Computed values

Q: What does PBEsol on HSE06 geometries give for the vacancy–strontium complex (V(O)–Sr(Hf)) in m-hafnium dioxide (charge +1, spin 1/2, on the O site with 3 Hf at a mean 2.08 Å, about C1 symmetry, nucleus: Hf with 7 O at 2.04 to 2.26 Å, 2.21 Å from the atom with the most spin) (remark: this charge is never the stable one)?
A: The net spin on the atom (in its Voronoi cell) is -0.007 electrons.

Task: estimate the PBEsol on HSE06 geometries result for Ir on Si's site in 4H-SiC (P63mc) (4H polytype, charge -1, spin 1, on the hexagonal site of Si, about Cs symmetry, nucleus: Ir with 4 C at 2.01 to 2.08 Å, part of the defect and with the most spin) (remark: the ground state is unsure).
Answer: net spin on the atom (in its Voronoi cell) 0.669 electrons